{"compound": "trigonal germanium disulfide (GeS₂)", "space_group": "P-3c1", "method": "vdW-DF-cx", "density [g/cm³]": 3.67, "energy above competing phases [meV/atom]": 73, "experimental value": "GeS2 (β (low-temperature form)): density 2.99 g/cm³"}
{"compound": "Sc3Sb2N2", "space_group": "R-3m", "method": "r²SCAN", "density [g/cm³]": 5.33, "cohesive energy [eV/atom]": 5.25, "states at Fermi level [per eV per atom]": 0.212}
{"compound": "rhombohedral V₂W₂O₁₁", "space_group": "R-3m", "method": "r²SCAN+D4", "density [g/cm³]": 5.13, "energy above competing phases [meV/atom]": 50}
{"compound": "BaCoSi3O9", "space_group": "P-6c2", "method": "r²SCAN", "density [g/cm³]": 3.96, "cohesive energy [eV/atom]": 5.93}
{"compound": "monoclinic Zr₃Ru₂OsB₃", "space_group": "P2/m", "method": "r²SCAN", "density [g/cm³]": 9.68, "energy above competing phases [meV/atom]": 42, "cohesive energy [eV/atom]": 7.01, "states at Fermi level [per eV per atom]": 0.22}
{"compound": "hexagonal CsTi₃Sn₂Sb₃", "space_group": "P6/mmm", "method": "r²SCAN+rVV10", "density [g/cm³]": 6.11, "energy above competing phases [meV/atom]": 72, "cohesive energy [eV/atom]": 3.86, "states at Fermi level [per eV per atom]": 0.58}
{"compound": "monoclinic Cd₃₁CmSbTe₂₃S₈", "space_group": "Cm", "method": "r²SCAN+rVV10", "density [g/cm³]": 5.70, "cohesive energy [eV/atom]": 2.61}
{"compound": "hexagonal Ni₃In₂Sb", "space_group": "P-6m2", "method": "r²SCAN", "density [g/cm³]": 8.56, "cohesive energy [eV/atom]": 3.79, "states at Fermi level [per eV per atom]": 0.355}
{"compound": "Ti2Ta2AlC3", "space_group": "P63mc", "method": "r²SCAN", "density [g/cm³]": 8.75, "energy above competing phases [meV/atom]": 10, "cohesive energy [eV/atom]": 7.29, "states at Fermi level [per eV per atom]": 0.44}
{"compound": "monoclinic Co₁₆Al₁₅B", "space_group": "P2/c", "method": "r²SCAN", "density [g/cm³]": 6.33, "cohesive energy [eV/atom]": 4.71, "states at Fermi level [per eV per atom]": 0.176}
{"compound": "rhombohedral BiSc₇In₈F₄₈", "space_group": "R-3", "method": "r²SCAN0", "density [g/cm³]": 3.79, "energy above competing phases [meV/atom]": 11}
{"compound": "hexagonal titanium(III) sulfide (Ti₂S₃)", "space_group": "P6₃/mmc", "method": "r²SCAN", "density [g/cm³]": 3.45, "energy above competing phases [meV/atom]": 95, "cohesive energy [eV/atom]": 5.19, "states at Fermi level [per eV per atom]": 0.40, "experimental value": "Ti2S3 (phase not stated): density 3.67 g/cm³"}
{"compound": "cubic HfRuIrIn", "space_group": "F-43m", "method": "r²SCAN", "density [g/cm³]": 14.63, "energy above competing phases [meV/atom]": -45, "cohesive energy [eV/atom]": 6.25, "states at Fermi level [per eV per atom]": 0.08}
{"compound": "tetragonal CaSnSe₂", "space_group": "I4₁/amd", "method": "r²SCAN+rVV10", "density [g/cm³]": 4.95, "cohesive energy [eV/atom]": 4.14}
{"compound": "orthorhombic Ba₃Ag₂O₅", "space_group": "Pbca", "method": "r²SCAN", "density [g/cm³]": 6.62, "energy above competing phases [meV/atom]": 27, "cohesive energy [eV/atom]": 4.45}
{"compound": "monoclinic PdCu₃As", "space_group": "P2₁/m", "method": "r²SCAN", "density [g/cm³]": 9.27, "cohesive energy [eV/atom]": 3.81, "states at Fermi level [per eV per atom]": 0.391}
{"compound": "orthorhombic InGa₂AlO₆", "space_group": "Pna2₁", "method": "r²SCAN", "density [g/cm³]": 5.89, "energy above competing phases [meV/atom]": 40, "cohesive energy [eV/atom]": 5.17}
{"compound": "hexagonal ScZn₂", "space_group": "P6/mmm", "method": "r²SCAN", "density [g/cm³]": 5.69, "energy above competing phases [meV/atom]": -32, "cohesive energy [eV/atom]": 2.73, "states at Fermi level [per eV per atom]": 0.55}
{"compound": "Li4MgIn2GeTe2S6", "space_group": "P2", "method": "r²SCAN+rVV10", "density [g/cm³]": 3.54, "energy above competing phases [meV/atom]": 52, "cohesive energy [eV/atom]": 3.59}
{"compound": "Sr3Sc2Te2O12", "space_group": "R-3", "method": "r²SCAN", "density [g/cm³]": 5.25, "energy above competing phases [meV/atom]": -16, "cohesive energy [eV/atom]": 5.38}
{"compound": "hexagonal ThCoGe", "space_group": "P6₃/mmc", "method": "r²SCAN", "density [g/cm³]": 10.11, "energy above competing phases [meV/atom]": 39, "cohesive energy [eV/atom]": 5.42, "states at Fermi level [per eV per atom]": 0.62}
{"compound": "orthorhombic LiGeB₆", "space_group": "Cmce", "method": "r²SCAN+rVV10", "density [g/cm³]": 3.33, "energy above competing phases [meV/atom]": -31, "cohesive energy [eV/atom]": 5.61}
{"compound": "triclinic NaAlSiTeSe₂S", "space_group": "P1", "method": "r²SCAN+rVV10", "density [g/cm³]": 3.45, "energy above competing phases [meV/atom]": 24, "cohesive energy [eV/atom]": 3.82}
{"compound": "trigonal CoSc₂SbI₂", "space_group": "P3m1", "method": "r²SCAN+rVV10", "density [g/cm³]": 5.36, "energy above competing phases [meV/atom]": 32, "cohesive energy [eV/atom]": 4.20}
{"compound": "orthorhombic molybdenum trioxide (MoO₃)", "space_group": "P2₁2₁2₁", "method": "r²SCAN", "density [g/cm³]": 3.97, "energy above competing phases [meV/atom]": 123, "cohesive energy [eV/atom]": 5.48, "experimental value": "MoO3 (orthorhombic, Pnma): density 4.71 g/cm³, cohesive energy 2136 kJ/mol, or 5.535 eV per atom (atomization energy at 0 K)"}
{"compound": "tetragonal BaMgSbF", "space_group": "P4/nmm", "method": "r²SCAN+rVV10", "density [g/cm³]": 4.90, "energy above competing phases [meV/atom]": -34, "cohesive energy [eV/atom]": 4.15}
{"compound": "cubic Ru₂TiSi", "space_group": "Fm-3m", "method": "r²SCAN+rVV10", "density [g/cm³]": 8.78, "energy above competing phases [meV/atom]": -141, "cohesive energy [eV/atom]": 6.76}
{"compound": "Hf2Pb2N", "space_group": "P-3m1", "method": "r²SCAN", "density [g/cm³]": 12.05, "cohesive energy [eV/atom]": 5.40, "states at Fermi level [per eV per atom]": 0.269}
{"compound": "potarite (PdHg)", "space_group": "P4/mmm", "method": "r²SCAN", "density [g/cm³]": 14.57, "energy above competing phases [meV/atom]": -24, "cohesive energy [eV/atom]": 2.51, "states at Fermi level [per eV per atom]": 0.25, "experimental value": "density 15.09 g/cm³ (potarite, tetragonal, from X-ray cell)"}
{"compound": "trigonal Ho₂ScHfRe₆Ir₂", "space_group": "P3m1", "method": "r²SCAN", "density [g/cm³]": 16.23, "energy above competing phases [meV/atom]": 60, "states at Fermi level [per eV per atom]": 0.49}
{"compound": "monoclinic thallium metavanadate (TlVO₃)", "space_group": "P2₁/c", "method": "r²SCAN", "density [g/cm³]": 6.04, "cohesive energy [eV/atom]": 5.16, "experimental value": "TlVO3 (Pbcm): density 6.09 g/cm³ (290 K)"}
{"compound": "monoclinic Rh₂SnTe", "space_group": "P2₁/c", "method": "r²SCAN+rVV10", "density [g/cm³]": 10.08, "energy above competing phases [meV/atom]": 23, "cohesive energy [eV/atom]": 4.86, "states at Fermi level [per eV per atom]": 0.40}